Computed values

We ran r²SCAN on Na2O in Fm-3m and found that its density is 2.48 g/cm^3, its E_hull (compound itself excluded from the hull) is -383 meV per atom and its E_coh per atom is 3.02 eV per atom. As measured, Na2O (Fm-3m) has a density of 2.395 g/cm³ and a cohesive energy of 210.8 kcal/mol (antifluorite). When Hg4PoTe3 in I-42m is calculated with r2SCAN+rVV10, the density is 8.14 g/cm^3, the E_hull (compound itself excluded from the hull) is 8 meV per atom, the E_coh per atom is 1.74 eV per atom and the N(EF) is 0.01 per eV per atom.